Within r2SCAN, La<sub>2</sub>Pd<sub>4</sub>ZnGa<sub>3</sub> (P-4m2) is found to have an elastic stiffness constant C<sub>11</sub> of 130 GPa, an elastic stiffness constant C<sub>12</sub> of 82.0 GPa, an elastic stiffness constant C<sub>13</sub> of 99.9 GPa, an elastic stiffness constant C<sub>33</sub> of 125 GPa, an elastic stiffness constant C<sub>44</sub> of 24.8 GPa and an elastic stiffness constant C<sub>66</sub> of -0.6 GPa.
Sr<sub>3</sub>Pd<sub>4</sub>Si<sub>2</sub> (C2/m) was studied in r2SCAN, where its hyperbolic bandwidth equals 0.00 eV and its average interband contribution to Im(ε) in the 800–2500 nm range equals 25.
Within r2SCAN, HoCoC (P4<sub>2</sub>/mmc) is found to have a resistivity–mean free path product along the worst axis of 97.9 ×10⁻¹⁶ Ω m².
Within GW (G₀W₀@r2SCAN), Ca<sub>4</sub>Bi<sub>2</sub>O (I4/mmm) is found to have a calculated smallest direct gap of 2.23 eV, a Z(VBM) of 0.78, a quasiparticle weight at the conduction band minimum of 0.78, a calculated E<sub>g</sub>^SOC of 1.47 eV and a calculated min. direct gap (incl. SOC) of 1.73 eV.
Hg<sub>2</sub>SnCl<sub>2</sub> (R-3m) was studied in r2SCAN+rVV10, where its ΔE<sub>f</sub> equals -0.57 eV atom⁻¹.
TlPbO(AsO<sub>4</sub>) (C2/c) was studied in r2SCAN shifted to the HSE06 gap, where its refractive index at 589 nm normal to the bc plane equals 2.08, its refractive index n<sub>c</sub> at 589 nm equals 2.18 and its index of refraction for b-polarized light (589 nm) equals 2.20.
Within r2SCAN, YRuSn3 (I4mm) is found to have a resistivity–mean free path product along the worst axis of 29.5 ×10⁻¹⁶ Ω m².
Within r2SCAN, the 121Sb Mössbauer spectrum of Mg4SnSb (P4/mmm) is found to have a Sb Mössbauer isomer shift with respect to InSb of 0.89 mm/s, a quadrupolar coupling constant at the Sb nucleus of 0.31 mm/s, an antimony electric field gradient (V<sub>zz</sub>) of -0.70 ×10²¹ V/m² and an EFG asymmetry parameter η at the Sb site of 0.00.